InN (P-6m2) / HSE06 / electronic DOS in a window of about ±0.2 eV centered on the Fermi energy: 0.061 states/eV per atom
AgAlGeS2Se2 (#5) / PBEsol / transverse acoustic velocity v_T in polycrystalline form: 2.149 km s⁻¹ / elastic Debye temperature θ_D: 251.1 K
IrPdSi2 (#26) / PBEsol / electronic DOS in a window of about ±0.2 eV centered on the Fermi energy: 0.205 states/eV per atom / polycrystalline shear modulus in the Voigt-Reuss-Hill approximation: 89.59 GPa / Hill Young's modulus E_H: 233.8 GPa / ν_VRH: 0.304 / polycrystalline longitudinal elastic wave velocity v_l: 5.569 km s⁻¹ / transverse acoustic velocity v_T in polycrystalline form: 2.952 km s⁻¹
Ca2ClI5In2 (#38) / r2SCAN / V/N: 38.3 Å^3/atom
Al3Mg2O8Sc (#8) / MACE-MPA-0 (machine-learned potential) (remark: without LO-TO splitting) / highest-frequency Γ mode without LO–TO splitting: 736 1/cm
Al4N3P (P-43m), +2.25% biaxial strain in the (001) plane / r2SCAN / min. optical phonon freq. at Γ (imag. as negative): 247.3 1/cm / orientation-averaged phonon thermal conductivity at 300 K: 59.06 W/m-K / 300 K lattice thermal conductivity (LTC) transverse to the c axis: 60.26 W/m-K / c-axis lattice thermal conductivity at 300 K: 56.68 W/m-K / average lattice thermal conductivity of the isotopically pure crystal at 300 K: 59.08 W/m-K
AlAs4In4P (#44), +2% strain applied along the [100] axis / HSE06 / V/N: 27.0 Å^3/atom
CuAgCdSnS2Te2 (C2) / PET-OMat-S (machine-learned potential) / polycrystalline shear modulus in the Voigt-Reuss-Hill approximation: 15.50 GPa / Hill Young's modulus E_H: 41.74 GPa / ν_VRH: 0.347 / polycrystalline longitudinal elastic wave velocity v_l: 3.504 km s⁻¹ / transverse acoustic velocity v_T in polycrystalline form: 1.697 km s⁻¹ / elastic Debye temperature θ_D: 187.3 K
CdMgS2 (#166) / SevenNet-0 (machine-learned potential) / V/N: 25.1 Å^3/atom
Br2F2KRb (#63) / SevenNet-0 (machine-learned potential) / V/N: 27.2 Å^3/atom
Si7C (P-4m2), -2.4% biaxial strain in the (110) plane / GFN1-xTB (tight binding) / V/N: 18.4 Å^3/atom
AsB2P (#115) / MS1 / theoretical E_gap: 1.60 eV
Ga3Y (#221) / HSEsol / theoretical E_gap: 0.00 eV
SnTi2Zn2 (#65), with the lattice vectors of Sc2Zn2Sn / PBEsol / theoretical E_gap: 0.00 eV
Ag2IrLa4Ru (#6) / PET-OMat-S (machine-learned potential) / V/N: 27.0 Å^3/atom
S3TeZr2 (#156), -1% (0001) biaxial strain / TM / electronic DOS in a window of about ±0.2 eV centered on the Fermi energy: 0.246 states/eV per atom